DFT results

7.4 HF per nm² adsorbed on hydroxylated wurtzite ZnO(0001) with 5.6 bridging OH per nm², 1.08 nm² supercell by r²SCAN+rVV10 (remark: a rebuilt layer, which a real surface needn't reach; from a provisional projection; the polar slab has an unscreened field) → mean F-Zn ICOHP for added F bonded to 2 Zn -1.15 eV, avg. F-Zn bond order from ICOBI, added F on 2 Zn 0.13